Computed values

| formula | case | functional | remark | result |
|---|---|---|---|---|
| amorphous HfO2 with 6.7 F atoms/nm² | C atom (bonded to 2 H, O and C) of intact adsorbed EtOH, coverage 0.84 per nm² | r2SCAN+rVV10 | one small patch, and a learned potential made the glass; the surface is metastable, as it has a lower form; a bond of the surface opens | internuclear distance of the carbon-hydrogen bond 1.09 Å; internuclear distance of the carbon-oxygen bond 1.45 Å; internuclear distance of the carbon-carbon bond 1.51 Å; height along the surface normal, measured from the adsorbate-free slab's topmost heavy atom 0.5 Å |
| hydroxylated α-cristobalite SiO2(101) (single silanols, 4.9 OH/nm²) | C atom (in C2H4Ga; bonded to 2 H, C and Ga; one of 2 alike) of the adsorbed product of the step O-GaEt2* → O-Ga(CH2CH2)* + C2H6 (earlier: GaEt3 binds at O-H and loses Et as C2H6), coverage 0.61 per nm² | r2SCAN+rVV10 | the product may have lower forms | internuclear distance of the carbon-hydrogen bond 1.09 Å; internuclear distance of the carbon-carbon bond 1.60 Å; internuclear distance of the carbon-gallium bond 1.97 Å; height along the surface normal, measured from the adsorbate-free slab's topmost heavy atom 2.0 Å |